CsBa₂PI₂ in P-6m2, same cell size and shape as CsBa₂PBr₂ / LDA (remark: doubtful) / orientationally averaged effective hole mass (harmonic average) 1.215 m0
barium aluminum tantalate (Ba₂AlTaO₆) in Fm-3m / RPBE (remark: doubtful) / orientationally averaged effective hole mass (harmonic average) 1.171 m0
Tl₄Au₆S₅ in P31m / PW91 (remark: doubtful) / orientationally averaged effective hole mass (harmonic average) 2.083 m0
TaNbO5 in Pm, +1% biaxial strain in the (010) plane / PBE (remark: doubtful) / orientationally averaged effective hole mass (harmonic average) 2.235 m0
Al2AsSb in Cm / PBE / orientationally averaged effective hole mass (harmonic average) 0.216 m0
Li₆LaYAs₄ in P2/m / PBE / orientationally averaged effective hole mass (harmonic average) 0.350 m0
W₃S₄Se₂, nanosheet, +1.2% equibiaxial in-plane strain / GFN1-xTB (tight binding) (remark: doubtful) / orientationally averaged effective hole mass (harmonic average) 1.134 m0
GaAl₂AsSb₂ in Pm / PBE / orientationally averaged effective hole mass (harmonic average) 0.258 m0 / Voigt–Reuss–Hill shear modulus 31.81 GPa / Young's modulus E in the Hill approximation 79.34 GPa / ν_H 0.247 / empirical Vickers hardness estimate 4.803 GPa
BaAl₂ZrO₆ in P4/mmm / PBEsol (remark: doubtful) / orientationally averaged effective hole mass (harmonic average) 0.794 m0
CaMg3O8 in R-3 / PBE / orientationally averaged effective hole mass (harmonic average) 1.916 m0
PZT 50/50 (Pb₂ZrTiO₆) in Pmm2, -2.25% equibiaxial strain in (100) / PBE / orientationally averaged effective hole mass (harmonic average) 0.709 m0 / energy difference ΔE with respect to the unstrained lattice 8.693 meV/atom / average in-plane stress (tensile positive) -4.586 GPa
GeSn₅N₈ in Pm / LDA (remark: doubtful) / orientationally averaged effective hole mass (harmonic average) 2.124 m0
moganite (silica) / r2SCAN / orientationally averaged effective hole mass (harmonic average) 3.081 m0
In₃GaTeSe₃ in Pm, -0.75% equibiaxial strain in (001) / r²SCAN+D3(BJ) / orientationally averaged effective hole mass (harmonic average) 0.238 m0 / energy difference ΔE with respect to the unstrained lattice 0.939 meV/atom / average in-plane stress (tensile positive) -0.652 GPa
ScInN₂ in I4₁/amd / PBE / orientationally averaged effective hole mass (harmonic average) 0.558 m0
PAsO4 in Pnma, -3% biaxial strain in the (100) plane / rev-vdW-DF2 (remark: doubtful) / orientationally averaged effective hole mass (harmonic average) 3.125 m0
MoWSSe₃ in P3m1, uniaxial strain ε = +3% along [0001] / rev-vdW-DF2 / orientationally averaged effective hole mass (harmonic average) 1.020 m0 / energy difference ΔE with respect to the unstrained lattice 2.043 meV/atom / tension-positive uniaxial stress 1.139 GPa
ZnTaNbO₆ in P4₂nm / PBEsol / orientationally averaged effective hole mass (harmonic average) 1.870 m0
YInAlGaO6 in R3 / r²SCAN+D3(BJ)-ATM / orientationally averaged effective hole mass (harmonic average) 2.273 m0
Cd₂MnS₂Se in P3m1 / LDA (remark: not the ground state) / orientationally averaged effective hole mass (harmonic average) 0.229 m0 / largest local magnetic moment (spin contribution) 4.594 μ_B
aluminum oxychloride (AlOCl) in P2/c, same cell size and shape as FeOCl / rev-vdW-DF2 (remark: doubtful) / orientationally averaged effective hole mass (harmonic average) 1.940 m0
SnSi₆C₇ in I-4m2, +1% equibiaxial strain in (001) / PBE / orientationally averaged effective hole mass (harmonic average) 0.717 m0 / energy difference ΔE with respect to the unstrained lattice 2.614 meV/atom / average in-plane stress (tensile positive) 3.745 GPa
Sn₃Si₂GeO₁₂ in P1 / PBE (remark: doubtful) / orientationally averaged effective hole mass (harmonic average) 7.369 m0
SrCaTi₂O₆ in I-42m, -3.6% biaxial strain parallel to (001), zero out-of-plane strain / BLYP / orientationally averaged effective hole mass (harmonic average) 0.930 m0